Calculated properties

DFT (r2SCAN) gives rock-salt scandium monosulfide [Fm-3m, #225] an electrical resistivity due to phonon scattering at room temperature in the direction of highest conductivity, calculated with r²SCAN of 31.75 μΩ·cm, a ratio of the largest to the smallest principal resistivity calculated with r2SCAN of 1.00, an electrical resistivity due to phonon scattering at 77 K, calculated with Ziman's formula and the r2SCAN functional of 5.37 μΩ·cm, a r2SCAN relative temperature coefficient of the electron-phonon resistivity, d(ln ρ)/dT, at room temperature of 0.358 % per K, a Drude relaxation time at room temperature (r2SCAN) of 3.4 fs and a ħω_p (r²SCAN) of 6.70 eV.